the reaction cyclo[C(CHCH2)CHCHCHCH]* → cyclo[C(CHCH)CHCHCHCH]* + H* on Ni/Si-terminated NiSi(010) (axes b < a < c) / rev-vdW-DF2 (remark: not checked against measurements) / reaction energy (each species adsorbed separately): 0.55 eV